First-principles data

Formula; Case; Functional; Remark; Result
polar orthorhombic (Pca21) ZrO2 with Gd on 6.25% of the cation sites, Sc on 6.25% of the cation sites and compensating vacancies on 3.12% of the O sites; stress-free, one quasi-random Zr28Gd2Sc2O62 cell, single domain, axis 1 the long one and 3 along the polarization as counted from fluorite; HSE06; "not checked against measurements; a more distorted form of the stress-free polar phase is lower"; "piezoelectric tensor component d33 -0.9 pm/V; piezoelectric tensor component d31 -1.6 pm/V; piezoelectric tensor component d32 -3.1 pm/V; piezoelectric tensor component d15 -1.4 pm/V; piezoelectric tensor component d24 8.7 pm/V; d33,f of a substrate-clamped film along the c axis -2.36 pm/V"
isolated neutral S–Au atom pair; zero of energy at infinitely separated atoms, lowest electronic state obtained; scalar-relativistic Hartree-Fock; not checked against measurements; "interatomic potential energy U(r) at r = 1.3 Å 34.52 eV; interatomic potential energy U(r) at r = 1.4 Å 21.73 eV; interatomic potential energy U(r) at r = 1.5 Å 13.35 eV; interatomic potential energy U(r) at r = 1.6 Å 7.861 eV; interatomic potential energy U(r) at r = 1.8 Å 2.015 eV; interatomic potential energy U(r) at r = 2 Å -0.268 eV"